DFT results

LC-ωPBE + transition-state theory with a kT/h prefactor gives an O₂Si-back-bonded Si dangling bond near the SiO2/Si(111) interface (1.4 Å into the amorphous SiO2 from interface 1, total charge 0, reaction: Si• + H2 → Si-H + H) (remark: one path at one site in one model; the released atom ends up bonded, not free; an end point may not be fully relaxed; more than one step, with one saddle converged; the same calculation in HSE06 missed its lab check) a log10(kf/s⁻¹) with zero-point energy correction at 125 °C of 4.5 and a log10(kf/s⁻¹) with zero-point energy correction at 400 °C of 8.1.